compound & space group & case & method & Seebeck coefficient with 10¹⁹ electrons per cm³ at 600 K, with scattering in proportion to the density of states [μV/K] & Seebeck coefficient with 10¹⁹ holes per cm³ at 600 K, with scattering in proportion to the density of states [μV/K] \\
\hline
AlGaAuCuTe$_4$ & I$\bar{4}$ & temperature: 600, bands: hse06, doping: 19 & Boltzmann transport with scattering in proportion to the density of states (r²SCAN's bands fitted to HSE06's, with spin-orbit coupling) & -85 & 195 \\